We ran harmonic transition-state theory on r2SCAN+rVV10//rev-vdW-DF2 on CH3CH(CH3)OH* → CH3C(CH3)OH* + H* on Rh(111) already carrying 6.0 × 10¹⁴ Cl adatoms/cm² (1.01 nm² cell) (remark: the same calculation in rev-vdW-DF2 missed its lab check on clean surfaces' barriers; the barrier may be too high, as the path starts above the reactants' lowest state; the barrier may be too low, as DFT didn't follow the whole path; the slab's lower magnetic state isn't used; may be too fast, as any rise to the separated fragments isn't counted) and found that its 200 °C forward rate constant, log10(k/s⁻¹) is 1.9, its 300 °C forward rate constant, log10(k/s⁻¹) is 3.7 and its 400 °C forward rate constant, log10(k/s⁻¹) is 5.1. We ran harmonic transition-state theory on rev-vdW-DF2 on the step Ru(acac)2(CO)2* → Ru(CH3C(O)CHC(CH2)O)(acac)(CO)2* + H* on an Ru(0001) slab carrying 5.7 preadsorbed NH per nm² (1.59 nm² cell, acac: acetylacetonate) (remark: this method missed its lab check on clean surfaces' barriers; may be too fast, as any rise to the separated fragments isn't counted) and found that its 200 °C forward rate constant, log10(k/s⁻¹) is 12.3, its 300 °C forward rate constant, log10(k/s⁻¹) is 12.4 and its 400 °C forward rate constant, log10(k/s⁻¹) is 12.5. We ran harmonic transition-state theory on rev-vdW-DF2 on the dissociation of Ru(cyclo[CH2CHCHCHCHCH])(CO)3* into Ru(CO)3* and cyclo[CH2CHCHCHCHCH]* on Al/Ru-terminated RuAl(110) (remark: this method missed its lab check on barriers; a ligand is bound by another atom than usual; an earlier saddle may be higher) and found that its 200 °C forward rate constant, log10(k/s⁻¹) is 10.5, its 300 °C forward rate constant, log10(k/s⁻¹) is 11.1 and its 400 °C forward rate constant, log10(k/s⁻¹) is 11.5. We ran harmonic transition-state theory on optB88-vdW//rev-vdW-DF2 on the elementary step Ir(CH2CHCH2)3* + O* ⟶ Ir(CH2CHCH2)2* + CH2CH(CH2)O* on O-precovered Ir(111) at 5.0 O per nm² (1.61 nm² cell) (remark: the same calculation in rev-vdW-DF2 missed its lab check on clean surfaces' barriers; a lower path may have been missed; only an estimate, as no saddle converged; may be too fast, as any rise to the separated fragments isn't counted) and found that its log₁₀(k_1/s⁻¹), forward step, per site with θ = 1 for each adsorbed reactant, T = 200 °C is 2.4, its log₁₀(k_1/s⁻¹), forward step, per site with θ = 1 for each adsorbed reactant, T = 300 °C is 4.1 and its log₁₀(k_1/s⁻¹), forward step, per site with θ = 1 for each adsorbed reactant, T = 400 °C is 5.3. We ran harmonic transition-state theory on RPBE//rev-vdW-DF2 on NbI5* dissociation to NbI4* + I* on the (10-12) face of Si-terminated NbSi2 carrying 3.3 N(CH3)2 per nm² (1.53 nm² cell) (remark: the barrier may be too high, as the path starts above the reactants' lowest state; the saddle has no imaginary mode on a rigid slab; the surface itself rearranges; the layer rearranges into a higher form than its reference, and a lower one may exist; the search may have missed a lower arrangement of the layer; may be too fast, as any rise to the separated fragments isn't counted; the reactant is unbound in this method, so this means little) and found that its 200 °C forward rate constant, log10(k/s⁻¹) is 4.0, its 300 °C forward rate constant, log10(k/s⁻¹) is 5.5 and its 400 °C forward rate constant, log10(k/s⁻¹) is 6.5. When the reaction Si3H8* → SiH3SiH2SiH2* + H* on Co/Si-terminated CoSi(100) precovered with 1.9 (Cp) per nm² (1.56 nm² cell) is calculated with harmonic transition-state theory on r2SCAN+rVV10//rev-vdW-DF2 (remark: the same calculation in rev-vdW-DF2 missed its lab check on clean surfaces' barriers; an adsorbate has partly split; an adsorbed state may be short-lived; it may split as it lands; the slab's lower magnetic state isn't used), the 200 °C forward rate constant, log10(k/s⁻¹) is 9.8, the 300 °C forward rate constant, log10(k/s⁻¹) is 10.4 and the 400 °C forward rate constant, log10(k/s⁻¹) is 10.9. When CH3OH(ads) → CH3O(ads) + H(ads) on Mo(110) at a CH2CHCHCH2 precoverage of 1.8 nm⁻² (1.12 nm² cell) is calculated with harmonic transition-state theory on r2SCAN+rVV10//rev-vdW-DF2 (remark: the same calculation in rev-vdW-DF2 missed its lab check on clean surfaces' barriers; the layer has a lower arrangement that the search missed), the 200 °C forward rate constant, log10(k/s⁻¹) is 13.0, the 300 °C forward rate constant, log10(k/s⁻¹) is 13.1, the 400 °C forward rate constant, log10(k/s⁻¹) is 13.1 and the log10 of the reverse rate constant in s⁻¹ at 300 °C, per site at unit coverages is -3.1. When the reaction CuH* → Cu* + H* on Al/Cu-terminated θ-CuAl2(101) is calculated with harmonic transition-state theory on r2SCAN+rVV10//rev-vdW-DF2 (remark: the same calculation in rev-vdW-DF2 missed its lab check on barriers), the 200 °C forward rate constant, log10(k/s⁻¹) is 13.0, the 300 °C forward rate constant, log10(k/s⁻¹) is 13.0, the 400 °C forward rate constant, log10(k/s⁻¹) is 13.0 and the log10 of the reverse rate constant in s⁻¹ at 300 °C, per site at unit coverages is 11.1. We ran harmonic transition-state theory on optB88-vdW//rev-vdW-DF2 on the reaction CHCC* → CH* + C2* on N-terminated ε-TaN(10-11) (remark: the same calculation in rev-vdW-DF2 missed its lab check on barriers) and found that its 200 °C forward rate constant, log10(k/s⁻¹) is -1.9, its 300 °C forward rate constant, log10(k/s⁻¹) is 0.5, its 400 °C forward rate constant, log10(k/s⁻¹) is 2.2 and its log10 of the reverse rate constant in s⁻¹ at 300 °C, per site at unit coverages is -5.9. When the reaction SiF3N(CH3)2* → SiF2N(CH3)2* + F* on Ni/Si-terminated NiSi(010) (axes b < a < c) is calculated with harmonic transition-state theory on RPBE//rev-vdW-DF2 (remark: the reactant is unbound in this method, so this means little), the 200 °C forward rate constant, log10(k/s⁻¹) is 5.5, the 300 °C forward rate constant, log10(k/s⁻¹) is 6.6 and the 400 °C forward rate constant, log10(k/s⁻¹) is 7.3. We ran harmonic transition-state theory on optB88-vdW//rev-vdW-DF2 on the reaction CoCp(CO)2* → Co(CO)2* + (Cp)* on Si-terminated CoSi2(111) precovered with 5.4 CH3 per nm² (1.49 nm² cell) (remark: the same calculation in rev-vdW-DF2 missed its lab check on clean surfaces' barriers; the surface itself rearranges; may be too fast, as any rise to the separated fragments isn't counted; DFT didn't follow the whole path) and found that its 200 °C forward rate constant, log10(k/s⁻¹) is 12.0, its 300 °C forward rate constant, log10(k/s⁻¹) is 12.5, its 400 °C forward rate constant, log10(k/s⁻¹) is 12.8 and its log10 of the reactive sticking coefficient at 300 °C, neglecting site blocking by the layer is 0.0. When the reaction Si2H6* + Cl* → SiH3SiH2* + HCl* on Si-terminated tetragonal MoSi2(112) precovered with 8.1 Cl per nm² (1.24 nm² cell) is calculated with harmonic transition-state theory on RPBE//rev-vdW-DF2 (remark: the surface itself rearranges; the layer has a lower arrangement that the search missed; the barrier may be too high, as the path starts above the reactants' lowest state; the layer rearranges into a higher form than its reference, and a lower one may exist; may include a further rebuilding of the surface), the log₁₀(k_1/s⁻¹), forward step, per site with θ = 1 for each adsorbed reactant, T = 200 °C is -12.1, the log₁₀(k_1/s⁻¹), forward step, per site with θ = 1 for each adsorbed reactant, T = 300 °C is -7.9 and the log₁₀(k_1/s⁻¹), forward step, per site with θ = 1 for each adsorbed reactant, T = 400 °C is -4.9. We ran harmonic transition-state theory on optB88-vdW//rev-vdW-DF2 on the reaction Pt(CH3)3(Cp)* + H* → Pt(CH3)3* + CpH* on Pt(111) (remark: the same calculation in rev-vdW-DF2 missed its lab check on barriers; only an estimate, as no saddle converged) and found that its log₁₀(k_1/s⁻¹), forward step, per site with θ = 1 for each adsorbed reactant, T = 200 °C is 6.6, its log₁₀(k_1/s⁻¹), forward step, per site with θ = 1 for each adsorbed reactant, T = 300 °C is 7.9, its log₁₀(k_1/s⁻¹), forward step, per site with θ = 1 for each adsorbed reactant, T = 400 °C is 8.8 and its log10 of the reverse rate constant in s⁻¹ at 300 °C, per site at unit coverages is -10.2. When the reaction Ni(CH2CHCH2)(Cp)* + H* → Ni(CH2CHCH2)* + CpH* on Al-terminated NiAl(100) is calculated with harmonic transition-state theory on r2SCAN+rVV10//rev-vdW-DF2 (remark: the same calculation in rev-vdW-DF2 missed its lab check on barriers; only an estimate, as no saddle converged), the log₁₀(k_1/s⁻¹), forward step, per site with θ = 1 for each adsorbed reactant, T = 200 °C is 2.4, the log₁₀(k_1/s⁻¹), forward step, per site with θ = 1 for each adsorbed reactant, T = 300 °C is 4.3, the log₁₀(k_1/s⁻¹), forward step, per site with θ = 1 for each adsorbed reactant, T = 400 °C is 5.6 and the log10 of the reverse rate constant in s⁻¹ at 300 °C, per site at unit coverages is -2.8. We ran harmonic transition-state theory on RPBE//rev-vdW-DF2 on the reaction TiCp2* → Ti(cyclo[CCHCHCHCH])(Cp)* + H* on Si-terminated C49-TiSi2(021) (axes a < c < b) (remark: the surface itself rearranges) and found that its 200 °C forward rate constant, log10(k/s⁻¹) is 10.6, its 300 °C forward rate constant, log10(k/s⁻¹) is 11.0, its 400 °C forward rate constant, log10(k/s⁻¹) is 11.3 and its log10 of the reverse rate constant in s⁻¹ at 300 °C, per site at unit coverages is 2.1. When the reaction Al(CH3CH(CH2)CH3)(iPr-amd)* → Al(CH3CH(CH2)CH3)* + iPr-amd* on Al-terminated Ni2Al3(10-11) (iPr-amd: N,N'-diisopropylacetamidinate) is calculated with harmonic transition-state theory on RPBE//rev-vdW-DF2, the 200 °C forward rate constant, log10(k/s⁻¹) is 6.3, the 300 °C forward rate constant, log10(k/s⁻¹) is 7.8, the 400 °C forward rate constant, log10(k/s⁻¹) is 8.7 and the log10 of the reverse rate constant in s⁻¹ at 300 °C, per site at unit coverages is -1.2.